Calculated properties

## bismuth copper oxyselenide in P4/nmm
DFT-LDA results
mean atomic volume: 16.4 Å³/atom